First-principles data

ScTiPd2 (space group Fm-3m) by r2SCAN → Fermi-level DOS projected onto Sc 3d orbitals (per eV per Sc atom) 0.71, Fermi-level DOS projected onto Ti 3d orbitals (per eV per Ti atom) 1.93, Fermi-level DOS projected onto Pd 4d orbitals (per eV per Pd atom) 0.26
MgPt2 (space group I4_1/amd) by r2SCAN → Fermi-level DOS projected onto Pt 5d orbitals (per eV per Pt atom) 0.36